DFT-r2SCAN predicts that an O atom (bonded to 1 In and 2 Ga; 3.43 Å from the defect) at interstitial H (charge -1; as H on metal; nearest metals In at 1.7 Å, Ga at 2.7 Å, Zn at 3.0 Å, Zn at 3.3 Å and Ga at 3.5 Å) in amorphous InGaZnO4 of low density (5.24 g/cm³) (remark: such values missed their lab check; a learned potential made the glass; usually not the lowest form at this charge) has a ¹⁷O NMR quadrupolar coupling parameter C_Q of 5.82 MHz and an asymmetry η_Q of the quadrupole coupling tensor of 0.28. rev-vdW-DF2//r²SCAN+rVV10 predicts that the reaction Mo(MeCp)(CO)2(NO) → Mo(CO)2(NO)* + MeCp* (Mo(MeCp)(CO)2(NO) = dicarbonyl(methylcyclopentadienyl)(nitrosyl)molybdenum) on amorphous TiO2 with 4.1 OH per nm² (1.46 nm² cell) (remark: r2SCAN+rVV10 missed its lab check on barriers; a lower path may exist; one patch of a glass that a learned potential made; the saddle may be that of another motion) has an activation energy from the adsorbed state of 1.78 eV and an E_TS − E(separated reactants) of 0.97 eV. LAK on r²SCAN geometries gives an O atom (bonded to 4 In; 3.79 Å from the defect) at an O vacancy holding one H (charge +1; as H on metal; the missing O was bonded to 4 In; nearest metals In at 2.0 Å, In at 2.4 Å, In at 2.5 Å, In at 2.6 Å and In at 3.2 Å) in a-InGaO (In:Ga = 3:1) (remark: such values missed their lab check; a learned potential made the glass) a ¹⁷O NMR quadrupolar coupling parameter C_Q of -1.79 MHz. HSE06 (relaxed in HSE06) gives F occupying the oxygen site in amorphous 2:2:1 In-Ga-Zn oxide (at an O site originally bonded to In at 2.12 Å, Zn at 2.13 Å, In at 2.19 Å, In at 2.25 Å) (remark: a learned potential made the glass; not checked against measurements; one site in one model; includes a lasting rearrangement of the glass) a (−1/+1) level's depth below the conduction band minimum of -0.92 eV.